DFT-HSE06 run on Co2Fe7 [P-31m] (remark: doubtful: the cells may be in different spin or electronic states, so their differences needn't come from the stated change) finished: lowest zone-center optical phonon frequency (negative if imaginary) = 131.6 cm^-1
DFT-r2SCAN run on Al2As5Ga3 [I-4m2] finished: lowest zone-center optical phonon frequency (negative if imaginary) = 63.74 cm^-1, Tr(κ_L)/3 at 300 K = 34.40 W/(m K), κ_lat ⊥ c at 300 K = 39.65 W/(m K), isotopically pure lattice thermal conductivity κ_pure at 300 K, averaged over x, y and z = 35.02 W/(m K)